Calculated properties

We ran harmonic transition-state theory on RPBE//rev-vdW-DF2 on the reaction N2* → 2 N* on Co/Si-terminated CoSi2(110) (remark: a much lower path may exist) and found that its log10 of the forward rate constant in s⁻¹ (200 °C) is -12.1, its log10 of the forward rate constant in s⁻¹ (300 °C) is -8.0, its log10 of the forward rate constant in s⁻¹ (400 °C) is -5.1, its log10 of the backward rate constant in s⁻¹ (300 °C, per site at unit coverages) is -2.5 and its log10 of the reaction probability per collision from the gas (300 °C) is -21.2. We ran harmonic transition-state theory on RPBE//rev-vdW-DF2 on Ta(cyclo[CCHCHCHCH])* → Ta* + cyclo[CCHCHCHCH]* on Al-terminated Al3Ta(110) (remark: only an estimate, as no saddle converged) and found that its log10 of the forward rate constant in s⁻¹ (200 °C) is -13.0, its log10 of the forward rate constant in s⁻¹ (300 °C) is -8.4, its log10 of the forward rate constant in s⁻¹ (400 °C) is -5.1 and its log10 of the backward rate constant in s⁻¹ (300 °C, per site at unit coverages) is 9.1. When dissociation of adsorbed H2 into 2 adsorbed H atoms on Ru(0001) at an O precoverage of 11.8 nm⁻² (1.02 nm² cell) is calculated with harmonic transition-state theory on optB88-vdW//rev-vdW-DF2 (remark: the same calculation in rev-vdW-DF2 missed its lab check on clean surfaces' barriers; a stray imaginary mode, so a lower structure may lie near), the log10 of the forward rate constant in s⁻¹ (200 °C) is 6.0, the log10 of the forward rate constant in s⁻¹ (300 °C) is 6.6 and the log10 of the forward rate constant in s⁻¹ (400 °C) is 7.1. We ran harmonic transition-state theory on optB88-vdW//rev-vdW-DF2 on the reaction CH2C* → CH2* + C* on Si-terminated NbSi2(10-12) (remark: the same calculation in rev-vdW-DF2 missed its lab check on barriers) and found that its log10 of the forward rate constant in s⁻¹ (200 °C) is 1.2, its log10 of the forward rate constant in s⁻¹ (300 °C) is 3.3, its log10 of the forward rate constant in s⁻¹ (400 °C) is 4.7 and its log10 of the backward rate constant in s⁻¹ (300 °C, per site at unit coverages) is 5.9. We ran harmonic transition-state theory on RPBE//rev-vdW-DF2 on HI_ads + O_ads -> OH_ads + I_ads on Al3Ti(110) (Al-terminated) and found that its log10 of the forward rate constant in s⁻¹ (200 °C, per site at unit coverages) is 12.6, its log10 of the forward rate constant in s⁻¹ (300 °C, per site at unit coverages) is 12.6, its log10 of the forward rate constant in s⁻¹ (400 °C, per site at unit coverages) is 12.6 and its log10 of the backward rate constant in s⁻¹ (300 °C, per site at unit coverages) is 6.7. We ran harmonic transition-state theory on optB88-vdW//rev-vdW-DF2 on bond scission in CH2CHC* yielding CHCHC* + H* on hexagonal MoSi2(10-11) terminated by Si atoms (remark: the same calculation in rev-vdW-DF2 missed its lab check on barriers) and found that its log10 of the forward rate constant in s⁻¹ (200 °C) is 7.0, its log10 of the forward rate constant in s⁻¹ (300 °C) is 8.0, its log10 of the forward rate constant in s⁻¹ (400 °C) is 8.7 and its log10 of the backward rate constant in s⁻¹ (300 °C, per site at unit coverages) is 4.6. When decomposition of adsorbed CH3OH to adsorbed CH3 and adsorbed OH on the W(110) surface is calculated with harmonic transition-state theory on optB88-vdW//rev-vdW-DF2 (remark: the same calculation in rev-vdW-DF2 missed its lab check on barriers; a structure isn't fully relaxed), the log10 of the forward rate constant in s⁻¹ (200 °C) is 4.1, the log10 of the forward rate constant in s⁻¹ (300 °C) is 5.8, the log10 of the forward rate constant in s⁻¹ (400 °C) is 7.0, the log10 of the backward rate constant in s⁻¹ (300 °C, per site at unit coverages) is -9.5 and the log10 of the reaction probability per collision from the gas (300 °C) is -2.7. We ran harmonic transition-state theory on rev-vdW-DF2 on HCOOH(a) → HCO(a) + OH(a) on bromine-precovered molybdenum (110) at 5.3 Br nm⁻² (1.12 nm² cell) (remark: this method missed its lab check on clean surfaces' barriers; the layer rearranges into a higher form than its reference, and a lower one may exist) and found that its log10 of the forward rate constant in s⁻¹ (200 °C) is 10.8, its log10 of the forward rate constant in s⁻¹ (300 °C) is 11.2, its log10 of the forward rate constant in s⁻¹ (400 °C) is 11.5 and its log10 of the backward rate constant in s⁻¹ (300 °C, per site at unit coverages) is -1.7.